DFT results

compound  symmetry  system  theory  remark  result
Nb$_{2}$PdS$_{6}$  C2/m, No. 12  -  r2SCAN+D3(BJ)  -  average interlayer distance d 5.802 Å
TaH2  -  (111) film, about 10 Å thick, with O for the outermost H  DFT-PBEsol  -  workfunction 4.89 eV
TbNaS$_{2}$  R$\bar{3}$m, No. 166  (11$\bar{2}$0) surface, film thickness 4.0 Å  DFT-r2SCAN  -  surface formation energy 0.78 J m-2
HgCd$_{5}$S$_{4}$Te$_{2}$  P1, No. 1  -  HISS  -  calculated largest E$_{g}$ near the Fermi energy 1.141 eV; calculated gap between the highest occupied and lowest unoccupied levels 1.141 eV
Cu$_{4}$NiPtCo$_{2}$  P3m1, No. 156  -  EAM (force field)  -  single-crystal elastic constant C44 42.71 GPa; ν$_{VRH}$ 0.339; polycrystalline longitudinal elastic wave velocity v$_{l}$ 4.408 km/s; v$_{t}$ (polycrystal) 2.176 km/s; Debye temperature from elastic constants 319.4 K
Cd$_{3}$Zn$_{5}$Hg$_{2}$S$_{2}$Te$_{8}$  P1, No. 1  -  DFT-r2SCAN  -  D$_{calc}$ 6.041 g/cm3; mean distance to the closest neighbouring atom 2.561 Å; lattice parameter along the a axis 6.193 Å; unit cell dimension b 9.763 Å; lattice parameter c 9.776 Å; average distance between Zn and its 4 nearest neighbours 2.587 Å
BeCsBr$_{3}$  Cmc2$_{1}$, No. 36  -  DFT-r2SCAN  -  conduction-band effective mass 0.36 mₑ
bulk Janus 2H-MoSSe  -  -  PET-OMat-S+D3(BJ) (machine-learned potential)  -  ΔE$_{f}$ -0.84 eV per atom
CoIr$_{3}$Ru$_{3}$  R3m, No. 160  (11$\bar{2}$0) surface, film thickness 6.7 Å  DFT-PBEsol  -  mean distance to the closest neighbouring atom 2.520 Å; slab thickness between the outermost nuclei 5.120 Å; shortest interatomic contact 2.400 Å
Ga$_{4}$In$_{4}$As$_{3}$Sb$_{5}$  Pmm2, No. 25  sulfur-for-arsenic substitution (site 3 of 3), 1-in-6 replacement  DFT-r2SCAN  doubtful  substitution energy E$_{sub}$ 0.03 eV
BaCoO2  P3121  neutral H interstitial, 36-atom cell  DFT-r2SCAN  -  maximum atomic displacement in the host lattice 0.471 Å
Si5GeSn4  C2  -  GW (G0W0 from r2SCAN)  -  calculated largest E$_{g}$ near the Fermi energy 0.473 eV; calculated gap between the highest occupied and lowest unoccupied levels 0.473 eV